Calculated properties

α-cristobalite SiO$_{2}$(101) with a single-silanol density of 4.9 nm⁻², reaction O-SiI3* + H → O-SiI2* + HI (ligand's removal by a hydrogen atom; following O-H* + SiI4 → O-SiI3* + HI; the grafted Si is bonded to one O of the surface), lateral cell size 1.63 nm²; HSE06-D3(BJ)//r2SCAN+rVV10 with a CCSD(T) cluster correction (remark: not checked against measurements; no saddle was found); maximum rise in energy from any state to a later one on the full reaction and desorption profile: 0.40 eV